PET-MAD-S 1.6 (machine-learned potential) gives orthorhombic Li2CsCl3 [Immm, #71] (constrained to the Li2TlCl3 lattice) (remark: without LO-TO splitting) a highest phonon wavenumber at q = 0 (without LO–TO splitting) of 372 1/cm. r²SCAN gives MgHg2ZnSe4 [R3m] (+1.6% uniaxial strain along [0001]) (remark: without LO-TO splitting) a highest phonon wavenumber at q = 0 (without LO–TO splitting) of 294 1/cm. PET-OMat-S+D3(BJ) (machine-learned potential) predicts that trigonal Ba3Mg2Cu2As4 [P-3m1, #164] (remark: without LO-TO splitting) has a highest phonon wavenumber at q = 0 (without LO–TO splitting) of 288 1/cm. PBEsol gives HfNbTi2C4 [Cmmm] (remark: without LO-TO splitting) a highest phonon wavenumber at q = 0 (without LO–TO splitting) of 777 1/cm. optPBE-vdW gives monoclinic SnSi4Ge2C [Cm, #8] (remark: without LO-TO splitting) a highest phonon wavenumber at q = 0 (without LO–TO splitting) of 678 1/cm. PET-OMat-S (machine-learned potential) predicts that tetragonal CaZrIr2Al [I-4m2, #119] (remark: without LO-TO splitting) has a highest phonon wavenumber at q = 0 (without LO–TO splitting) of 310 1/cm. PBEsol predicts that monoclinic TlCu3O2 [P2, #3] (under 10 GPa) (remark: without LO-TO splitting) has a highest phonon wavenumber at q = 0 (without LO–TO splitting) of 691 1/cm. PBEsol predicts that cubic Mn3ZnC [Pm-3m, #221] ((110) in-plane biaxial strain of -2.4%) (remark: without LO-TO splitting) has a highest phonon wavenumber at q = 0 (without LO–TO splitting) of 826 1/cm. r²SCAN predicts that rhombohedral Cd3Zn2SSe4 [R3m, #160] (remark: without LO-TO splitting) has a highest phonon wavenumber at q = 0 (without LO–TO splitting) of 288 1/cm. r²SCAN gives tetragonal ScB3As4 [P-4m2, #115] (remark: without LO-TO splitting) a highest phonon wavenumber at q = 0 (without LO–TO splitting) of 713 1/cm. r²SCAN gives tetragonal Fr2AgCl5 [P4/mmm, #123] (remark: without LO-TO splitting) a highest phonon wavenumber at q = 0 (without LO–TO splitting) of 280 1/cm. PET-MAD-S 1.6 (machine-learned potential) predicts that orthorhombic Nb2MoAl [Ama2, #40] (remark: without LO-TO splitting) has a highest phonon wavenumber at q = 0 (without LO–TO splitting) of 316 1/cm.